formula & space group & system & method & remark & result & experiment \\
\hline
amorphous In-Ga-Zn-O (In:Ga:Zn = 10:1:1) & - & In atom (bonded to 6 O; 3.17 Å from the defect) at interstitial H (charge -1; as a hydroxyl; nearest metals In at 2.6 Å, Zn at 2.6 Å, In at 2.7 Å, In at 2.8 Å and Zn at 2.9 Å) & r2SCAN meta-GGA & such values missed their lab check, which had only other elements; a learned potential made the glass; it may ionize in a larger cell; metals trap two of the electrons, and in HSE06 such forms are almost never as stable as charge +1 & nuclear quadrupole interaction constant C_Q(¹¹⁵In) -233 MHz; electric field gradient asymmetry parameter 0.69 & - \\
H-passivated Si(111) slab, one H per top Si atom, with 3.5 HCl per square nanometre adsorbed on it & - & removal of one surface atom as SiCl2(g), 1.15 nm² cell & r²SCAN+rVV10 & not checked against measurements; a rebuilt layer, which a real surface needn't reach; an upper bound & lowest-energy removal cost among the sites examined, any ligands taken off the surface 2.02 eV & - \\
gaseous TaOCl2⁺ & - & singlet, cation of: dichlorooxotantalum & ωB97X-D3(BJ) & - & Hirshfeld atomic charge of Ta 1.16 e; Hirshfeld atomic charge of O -0.25 e; Hirshfeld charge on each Cl atom 0.04 e & - \\
N(CH$_{3}$)$_{2}$/Cu(111) adsorption system & - & - & rev-vdW-DF2 & this method missed its lab check & ΔE$_{f}$ (vs. CH$_{4}$(g), NH$_{3}$(g), H$_{2}$(g)) 1.94 eV & - \\
ZB GaAs & - & I$_\text{As}$ defect, charge +2 & r²SCAN + T-matrix & not checked against measurements; the defect's scattering is probably a little low; a weak resonance can come from the cell's size & resonance frequency for phonon scattering 3.5 THz & - \\
methylated amorphous SiO2 (a model of SiOCH), with 2.8 Si-CH3 and 1.4 OH per nm² & - & Co(CO)3(NO) adsorbed, 1.45 nm² cell & rev-vdW-DF2//r²SCAN+rVV10 & not checked against measurements; one patch of a glass that a learned potential made; the slab may have a lower form & molecular ΔE$_{ads}$ (negative for binding) -0.41 eV & - \\
CoSi & P213 & (301) surface, outer planes as cut: Si/Si/Co/Co at depths of 0.0/0.1/0.4/0.6 Å & optB88-vdW//rev-vdW-DF2 & not checked against measurements & WF 4.77 eV & CoSi (P213): work function 4.87 eV (polycrystal) \\
Mo(C6H6)2 adsorbed on Si0.5Ge0.5(100)-(2×1), with one H on each dimer atom & - & coverage 0.82 per nm², intact & HSE06-D3//r²SCAN+rVV10 & not checked against measurements; the gap nearly closes, so it's sensitive to the cell and method; one random arrangement of the alloy & E$_{ad}$ (negative values indicate attraction to the surface) -0.73 eV & - \\
gaseous ZnMe(NCMe) & - & name: (acetonitrile)(methyl)zinc & ωB97M-V//ωB97X-D3(BJ) & not checked against measurements & adiabatic ionization energy 4.76 eV & - \\
amorphous In-Ga-Zn-O (In:Ga:Zn = 2:1:1) & - & O atom (bonded to 2 In and 1 Ga at 1.85 to 2.09 Å), defect-free, quenched sample 7 & HSE06 on r²SCAN geometries & such values missed their lab check; a learned potential made the glass & ¹⁷O QCC (C_Q) 4.88 MHz & - \\
the reaction Mo(PF3)6(g) + 6 H2O2(g) → Mo(s) + 6 POF3(g) + 6 H2O(g) & - & - & ωB97M-V with measured sublimation enthalpies & this method missed its lab check & reaction enthalpy at 298 K -21.70 eV & - \\
wurtzite AlN & - & As$_\text{Al}$ defect, charge +2, no free-carrier scattering, 1e20 defects/cm³ & r²SCAN + T-matrix and Boltzmann transport & this method missed its lab check on dopants that give free carriers; the defect's scattering is probably a little low & average phonon-defect relaxation rate 1/τ at 2 THz, force-constant change only 0.044 ns⁻¹; average phonon-defect relaxation rate 1/τ at 3 THz, force-constant change only 0.28 ns⁻¹; average phonon-defect relaxation rate 1/τ at 4 THz, force-constant change only 0.94 ns⁻¹; average phonon-defect relaxation rate 1/τ at 6 THz, force-constant change only 6.2 ns⁻¹; average phonon-defect relaxation rate 1/τ at 8 THz, force-constant change only 34 ns⁻¹; average phonon-defect relaxation rate 1/τ at 12 THz, force-constant change only 40 ns⁻¹ & - \\
the gas-phase ion-pair formation e⁻ + SiH(NH2)2 → Si(NH2)2⁺ + H⁻ + e⁻ & - & - & PBE0-D3(BJ)//ωB97X-D3(BJ) & not checked against measurements & thermochemical reaction threshold ΔE(0 K) 9.27 eV & - \\
amorphous Si3N4 with 4.3 NH2 and 4.3 NH per nm² & - & etch step (*N)3Si(NH2) + HF(g) → (*N)2SiF(NH2) + *NH (HF breaking the Si-N back bond), at the Si that starts bonded to N at 1.73, N at 1.73, N at 1.79 and N at 1.79 Å, whose 1.79 Å bond breaks, 1.16 nm² cell & HSE06-D3(BJ)//r²SCAN+rVV10 & not checked against measurements; one patch of a glass that a learned potential made; one site of one small amorphous model; the surface is metastable, as it has a lower form & initial-state adsorption energy E$_{ad}$ (negative for binding) -0.72 eV; energy of reaction from isolated reactants to product at the most favorable site sampled -1.98 eV & - \\
clean p(2×2) Ge(100) with tilted (buckled) surface dimers and adsorbed Mo(CO)₆ & - & molecular adsorption, coverage 0.78 nm⁻² & r²SCAN+rVV10 & at best metastable, as a reacted form is lower in r2SCAN+rVV10 & minimum non-bonding separation of adsorbate O from surface Ge 3.25 Å & - \\
SiHMe3 adsorbed on bare bixbyite In2O3(111) & - & coverage 0.56 per nm², reacted: split into SiC3H9 (on O) and H (on O), 1 Si-H bond opened & r²SCAN+rVV10 & not checked against measurements; electrons probably enter the slab's conduction band, so it's sensitive to the cell and method; other products may be lower & reactive adsorption energy from the gas (negative if exothermic) -3.24 eV & - \\
clean (0001) face of Al$_{2}$O$_{3}$ in the alpha phase & - & surface Al atom (bonded to 5 O; 1.5 Å below the adsorbate-free surface's top heavy atom) beside reacted SiMe3(OH) (split into C2H7OSi (on Al and O) and CH3 (on Al)), coverage 0.73 per nm² & PBEsol ΔSCF on r²SCAN+rVV10 geometries & its lab check passed, but had no case like this; other products may be lower & ΔE$_{B}$(Al 2p3/2) relative to the substrate line 0.26 eV & - \\
NiAl & Pm$\bar{3}$m & suspended (100)-oriented film, 1.29 nm in thickness,, 9 atomic layers, both faces Al-terminated, with 6.1 F atoms/nm² adsorbed in an ordered layer on the top face & r2SCAN meta-GGA & not checked against measurements & adsorption energy per F atom relative to ½ F$_{2}$ (negative = bound, no ZPE) -4.87 eV & - \\
isolated neutral Cl–Se atom pair & - & lowest electronic state found, classical scattering by the repulsive part of the potential, by centre-of-mass energy & scalar-relativistic r²SCAN & not checked against measurements & σ$_{MT}$(E = 100 eV) 3.78 Å²; σ$_{MT}$(E = 300 eV) 2.21 Å²; σ$_{MT}$(E = 1000 eV) 1.08 Å²; σ$_{MT}$(E = 3000 eV) 0.520 Å² & - \\
amorphous In-Ga-Zn-O (In:Ga:Zn = 1:3:2) & - & Zn atom (bonded to 5 O; 3.36 Å from the defect) at an O vacancy holding one H (charge -1; as H on metal; the missing O was bonded to 3 Ga; nearest metals Ga at 1.4 Å, In at 2.1 Å, Zn at 2.4 Å, Ga at 3.3 Å and Ga at 3.4 Å) & LAK on r²SCAN geometries & such values missed their lab check; a learned potential made the glass; metals trap two of the electrons, and in HSE06 such forms are almost never as stable as charge +1 & ⁶⁷Zn NMR quadrupolar coupling parameter C_Q -11.3 MHz & - \\
Cu on free-standing pristine 1L 1H-MoS$_{2}$ under +2% biaxial strain (tensile) & - & where it lands, in a periodic sheet of 81 atoms & HSE06+rVV10 on r²SCAN+rVV10 geometries & the spin state depends on the k-mesh & HOMO level, with the atom-side vacuum level as zero -4.71 eV; LUMO energy relative to the vacuum level on the atom's side -4.39 eV & - \\
the gas-phase dissociative ionization e⁻ + CH2FCHF → C2H3F + F⁺ + 2 e⁻ & - & parent molecule: 1,2-difluoroethyl radical & PBE0-D3(BJ)//ωB97X-D3(BJ) & not checked against measurements & thermochemical reaction threshold ΔE(0 K) 19.52 eV & - \\
4H-SiC & P63mc & Mg on Si's site, 4H polytype, charge -2, on the Si site with 4 C at 1.88 to 1.89 Å & r2SCAN meta-GGA & - & average Bader charge of 4 C atoms 2.1 Å from the defect center -2.76 e; average Bader charge of 11 Si atoms 3.1 Å from the defect center 2.74 e & - \\
delta′-NbN & P6$_{3}$/mmc & - & PBEsol + Boltzmann transport with electron-phonon scattering & the same calculation in r2SCAN missed its lab check & a-axis phonon-limited resistivity at 295 K 15.4 μΩ·cm; phonon-limited electrical resistivity along c at 295 K 12.4 μΩ·cm; phonon-limited ρ (295 K, from direction-averaged σ) 14.3 μΩ·cm; phonon-limited electron mean free path at 295 K, calculated as ρλ divided by the phonon-limited resistivity 14.6 nm & - \\